Computed values

layered hexagonal (held flat) ZnO with Al on 4.17% of the cation sites and compensating vacancies on 2.08% of the cation sites, stress-free, one quasi-random Zn45Al2O48 cell by r2SCAN+rVV10 => CN_eff(Zn) 4.4, mean bond length around Zn 2.020 angstrom, CN_eff(Al) 4.5, mean bond length around Al 1.851 angstrom, CN_eff(O) 4.3, mean bond length around O 2.008 angstrom